First-principles data

formula; space group; case; theory; remark; gallium-69 contact hyperfine constant [MHz]; ⁶⁹Ga anisotropic hyperfine parameter b (A∥ = a + 2b) [MHz]
wurtzite GaN; P63mc; Mn on Ga's site next to interstitial F, charge -1, spin 2, about Cs symmetry, nucleus: Ga with 4 N at 1.94 to 1.95 Å, 3.19 Å from the atom with the most spin, mean of 2 alike; HSE06; the isotropic part lacks core polarization; 16.4; 1.04